V_P + O near the Al2O3/InP(001) interface with In termination, interface 1 (cation-terminated upper (001) face of InP under Al2O3), 2.0 Å into InP by HISS (remark: one site in one model; includes a wider rearrangement of the stack; not checked against measurements) → energy released on binding a free O atom, with the defect in charge state +1 both before and after 5.33 eV, energy released on binding a free O atom, with the defect in charge state 0 both before and after 5.23 eV, energy released on binding a free O atom, with the defect in charge state -1 both before and after 5.71 eV, binding energy with respect to free atomic oxygen (positive if favorable) for a Fermi level at the InP valence band edge 5.05 eV, energy released on binding a free O atom with the Fermi level in the middle of the InP band gap 5.33 eV, O binding energy E_b (free-atom reference, positive if bound, E_F at the InP CBM) 5.71 eV
Ge dangling bond (backed by two Ge and one O) with added O near the interface of GeO2 on Ge(001), in the germanium, 0.8 Å away from interface 1 by HISS (remark: one site in one model; the site was built around H, so may be tight; a lower structure may be missing; the passivant also bonds to other atoms; its depth differs with its charge; not checked against measurements) → energy released on binding a free O atom, with the defect in charge state -1 both before and after 4.99 eV, E_bind (isolated O atom reference, E_F = E_V + E_g/2 of Ge, > 0 if bound) 4.94 eV, BE relative to gas-phase atomic O (E_C − E_F = 0 in Ge, positive = favorable binding) 4.99 eV